Computed values

Formula; Symmetry; Method; Result
La20Fe8C12Te7; Fm-3m; DFT (r2SCAN); "distance between the nearest iron and carbon atoms 1.97 Å; distance between the nearest lanthanum and carbon atoms 2.52 Å; distance between the nearest lanthanum and tellurium atoms 3.41 Å"
BaPd2Zn2; Fddd, No. 70; DFT (r2SCAN); single-crystal elastic constant C66 3.5 GPa